r2SCAN + Landauer transport run on asymmetric 48.6° grain boundary (2 -5 0)/(-14 -1 8) (Σ87) in CsCl-type RuAl (remark: this method missed its lab check on pure metals' clean boundaries; a form of nearly equal energy has another resistance) finished: resistance–area product (RA) = 1.64 fΩ m², mean electron reflectivity seen from the (2 -5 0) grain = 68.4 %, mean electron reflectivity seen from the (-14 -1 8) grain = 68.8 %, Landauer conductance per unit area = 0.4187 ×10¹⁵ S/m²
PBEsol run on wurtzite Ga0.75Sc0.25N with La on 2.08% of the cation sites, stress-free, one quasi-random Ga35Sc12LaN48 cell, single domain (remark: not checked against measurements) finished: elastic stiffness C11 = 274 GPa, elastic stiffness C12 = 133 GPa, elastic stiffness C13 = 114 GPa, elastic stiffness C33 = 246 GPa, elastic stiffness C44 = 71 GPa
r2SCAN-D4//ωB97X-D3(BJ) run on gas-phase reaction HfCp2Cl2 + SiH(NH2)3 → HfHCpCl2 + Si(NH2)3(cyclo[CHCHCHCHCH]), second reactant: a molecular model of a hydride on nitride; surface modeled: silicon nitride (remark: not checked against measurements) finished: activation enthalpy at 298 K relative to the separated reactants on the singlet surface = 152.4 kJ/mol
HSE06 run on O at an interstitial site in amorphous In-Ga-Zn oxide (In:Ga:Zn = 5:1:6 at. ratio), at a site where it rests at charge 0 as a peroxide ion, with O bonded to Zn at 2.15 Å, In at 2.26 Å, Zn at 2.45 Å, and O bonded to Zn at 2.01 Å, In at 2.23 Å, Ga at 2.32 Å (remark: a learned potential made the glass; not checked against measurements, and a related check on crystals missed; a single hole may be bound too weakly; one site in one model; includes a lasting rearrangement of the glass) finished: Ec − ε(0/-) = -0.23 eV, Ec − ε(-/2-) = 1.08 eV, ε(0/-) − Ev = 2.34 eV, ε(-/2-) − Ev = 1.03 eV
r2SCAN+rVV10 run on one Zn atom on a free-standing 1H-MoS2 sheet with an O impurity on one S site of the upper surface, transition-state structure for through-plane migration across the sheet finished: z coordinate relative to the sheet's mid-plane = 0.65 Å, Bader effective charge of Zn, positive for electron loss = 0.78 e, local magnetic moment on the Zn atom from Hirshfeld partitioning = 0.00 μ_B, net magnetic moment (spin) = 0 μ_B, shortest zinc–oxygen distance = 1.84 Å, shortest zinc–sulfur distance = 2.25 Å
rev-vdW-DF2 run on sublimation Al2(OSiMe3)2Cl4(s) → Al2(OSiMe3)2Cl4(g), molecular crystal, space group P21/c, Z = 2 in the primitive cell (remark: this method missed its lab check on differences between like compounds) finished: vibrational zero-point energy of the vapour relative to the solid = -3.6 kJ/mol
binary-encounter-Bethe (BEB) theory on Hartree-Fock orbitals with an ωB97M-V threshold run on gaseous tBuCl, name: tert-butyl chloride finished: peak value of the total electron ionisation cross-section Q_ion = 13.8 Å²
PBEsol on HSE06 geometries run on sapphire (Al2O3), Si_Al–Va_Al center, charge 0, spin 1, about C1 symmetry, nucleus: Al with 6 O at 1.82 to 1.99 Å, 1.94 Å from the atom with the most spin finished: ²⁷Al CQ = 3.58 MHz, net unpaired spin inside the atomic Voronoi polyhedron = -0.003 electrons